RhAl (rhodium aluminide) [Pm-3m, cubic], aluminum on the rhodium site (Al_Rh) | PBEsol + dilute-defect thermodynamics (remark: not checked against measurements) | effective (Arrhenius) formation energy at 300 °C (stoichiometric crystal) 3.09 eV | effective (Arrhenius) formation energy at 300 °C (0.2 at.% excess Al) 1.23 eV | effective (Arrhenius) formation energy at 300 °C (0.2 at.% excess Rh) 5.01 eV
CF3C(O)CC(O)CF2O(ads) → CF2C(O)CC(CF3)O(ads) + O(ads) on the Cu(111) surface | rev-vdW-DF2 | C-O distance in the transition state (breaking bond) 2.35 Å | magnitude of the transition state's imaginary frequency (rigid slab) 133 cm-1 | net Bader charge on the adsorbate in the transition state -1.91 e | zero-point correction to the forward barrier -0.06 eV